Simulation summary

atomic N adsorbed on Si-terminated tetragonal WSi₂(112) precovered with 12.1 N per nm², A = 1.24 nm²
functional: rev-vdW-DF2
remark: the surface itself rearranges; the layer rearranges into a higher form than its reference, and a lower one may exist; the layer has a lower arrangement that the search missed; may include a further rebuilding of the surface
shortest bond from adsorbate N to surface Si: 1.70 Å
shortest bond from adsorbate N to surface W: 2.25 Å